Calculated properties

hcp cobalt, (0001) facet, thickness t = 6.0 Å
functional: LDA (VWN)
average DOS within approximately ±0.2 eV of the Fermi level: 1.208 states/eV per atom
spin polarization near the Fermi level: -72.02 %
largest atomic spin magnetic moment: 1.671 μB

RuO2 [C2/m], (001) surface, 10.8 Å film
functional: TM
average DOS within approximately ±0.2 eV of the Fermi level: 0.589 states/eV per atom